tetragonal AuCu₉Sn₂ [P4/mmm, tetragonal]
functional: DFT-PBEsol
remark: without LO-TO splitting
highest Γ-point phonon frequency: 214 1/cm

tetragonal Lu₂NbO₈V [I-4m2, tetragonal]
functional: MACE-MPA-0 (machine-learned potential)
remark: without LO-TO splitting
highest Γ-point phonon frequency: 892 1/cm

monoclinic Nb₁₀W [C2/m, monoclinic]
functional: DFT-PBEsol
remark: without LO-TO splitting
highest Γ-point phonon frequency: 221 1/cm

trigonal CsF₆LaZn [P312, trigonal]
functional: PET-MAD-S 1.6+D3(BJ) (machine-learned potential)
remark: without LO-TO splitting
highest Γ-point phonon frequency: 422 1/cm

tetragonal FeGa₄Sc₂Sn₂ [I4/mmm, tetragonal]
functional: DFT-r2SCAN
remark: without LO-TO splitting
highest Γ-point phonon frequency: 284 1/cm

monoclinic C₆H₆IAs [P2₁/m, monoclinic]
functional: rVV10
remark: without LO-TO splitting
highest Γ-point phonon frequency: 3074 1/cm

rhombohedral CsNa₂Sb [R-3m, rhombohedral]
functional: PET-OMat-S (machine-learned potential)
remark: without LO-TO splitting
highest Γ-point phonon frequency: 172 1/cm

tetragonal CoGaSc₂ [P4/mmm, tetragonal]
functional: MACE-MPA-0 (machine-learned potential)
remark: without LO-TO splitting
highest Γ-point phonon frequency: 218 1/cm

cubic HfLiRhSn [F-43m, cubic]
functional: DFT (LDA)
remark: without LO-TO splitting
highest Γ-point phonon frequency: 400 1/cm

rhombohedral Al₁₃P₂ [R-3m, rhombohedral]
functional: PET-MAD-S 1.6 (machine-learned potential)
remark: without LO-TO splitting
highest Γ-point phonon frequency: 545 1/cm

La2Mo4O15 [P21/c], -0.5% biaxial strain in the (001) plane
functional: DFT-PBEsol
remark: without LO-TO splitting
highest Γ-point phonon frequency: 987 1/cm

trigonal C₂NZr₆ [P-31m, trigonal]
functional: DFT-PBEsol
remark: without LO-TO splitting
highest Γ-point phonon frequency: 583 1/cm